{"compound": "F on O's site in amorphous InGaZnO4 of low density (4.75 g/cm³)", "system": "at an O site originally bonded to Ga at 1.88 Å, In at 2.10 Å, In at 2.22 Å, Zn at 2.47 Å, Fermi level at the conduction band minimum, against ½F2 and ½O2", "method": "r2SCAN meta-GGA", "remark": "a learned potential made the glass; not checked against measurements; one site in one model; may include the glass's own relaxation; includes a lasting rearrangement of the glass", "formation energy (charge -1) [eV]": -0.19}
{"compound": "CF2 adsorbed on the Ir (100) facet", "method": "optB88-vdW//rev-vdW-DF2", "remark": "the same calculation in rev-vdW-DF2 missed its lab check", "formation energy (against HF(g), CH4(g) and H2(g)) [eV]": 1.50}